I4/mmm Ba4Sb2O(001) on F-43m GaAs(100) was studied in r2SCAN+rVV10, where its work of separation W_sep equals 0.763 J m⁻², its shortest film–substrate distance equals 2.65 Å and its interface dipole barrier equals -1.10 eV.